Q: What does DFT-PBEsol give for CdAs2O6 [P-31m] (+2% biaxial strain in the (0001) plane)?
A: The strain energy Es is 10.49 meV atom⁻¹ and the mean biaxial stress (tension positive) is 7.612 GPa.

Task: estimate the PBE+D3(BJ) result for Zn3In2S6 [P3m1] (+3.6% biaxial strain in the (0001) plane, other dimensions held).
Answer: strain energy Es 24.04 meV atom⁻¹ and mean biaxial stress (tension positive) 4.644 GPa

Task: estimate the DFT-r2SCAN result for trigonal ordered Ga0.5Al0.5P [P3m1] (-1% uniaxial strain along [11-20]).
Answer: strain energy Es 0.930 meV atom⁻¹ and applied uniaxial stress (σ > 0 for tension) -1.466 GPa

Q: What does rev-vdW-DF2 give for wurtzite AlAs [P63mc] (-1.5% biaxial strain in the (0001) plane)?
A: The strain energy Es is 5.338 meV atom⁻¹ and the mean biaxial stress (tension positive) is -2.487 GPa.

Q: What does PET-OMat-S (machine-learned potential) give for tetragonal TaTiN2 [P4/mmm] (+3% biaxial strain in the (001) plane, other dimensions held)?
A: The strain energy Es is 39.60 meV atom⁻¹ and the mean biaxial stress (tension positive) is 18.55 GPa.

Task: estimate the SevenNet-0+D3(BJ) (machine-learned potential) result for orthorhombic Zn3CdS2Se2 [Cmm2] (+1.6% biaxial strain in the (100) plane).
Answer: strain energy Es 3.707 meV atom⁻¹ and mean biaxial stress (tension positive) 1.643 GPa

Task: estimate the r²SCAN+D3(BJ) result for monoclinic tin tetrachloride [P2/c] (+2.4% biaxial strain in the (001) plane, other dimensions held).
Answer: strain energy Es 1.370 meV atom⁻¹ and mean biaxial stress (tension positive) 0.531 GPa

Task: estimate the CHGNet 0.3.0+D3(BJ) (machine-learned potential) result for cubic ordered AlSb0.25As0.75 [P-43m] (-3% uniaxial strain along [001]).
Answer: strain energy Es 0.378 meV atom⁻¹ and applied uniaxial stress (σ > 0 for tension) -0.224 GPa

Task: estimate the rigid-ion Morse (force field) result for monoclinic scandium aluminate [Cm] (-2% biaxial strain in the (100) plane).
Answer: strain energy Es 5.354 meV atom⁻¹ and mean biaxial stress (tension positive) -3.890 GPa

Q: What does PET-OMat-S (machine-learned potential) give for NbMoN2 [Pmm2] (-1.2% biaxial strain in the (001) plane)?
A: The strain energy Es is 6.902 meV atom⁻¹ and the mean biaxial stress (tension positive) is -8.754 GPa.

Q: What does GFN1-xTB (tight binding) give for rhombohedral Ga2In2As3Sb [R3m] (+1.5% uniaxial strain along [0001])?
A: The strain energy Es is 1.449 meV atom⁻¹ and the applied uniaxial stress (σ > 0 for tension) is 1.181 GPa.

Q: What does DFT-PBEsol give for monoclinic GePb5C5Sn [Cm] (+1% biaxial strain in the (001) plane)?
A: The strain energy Es is 2.209 meV atom⁻¹ and the mean biaxial stress (tension positive) is 1.811 GPa.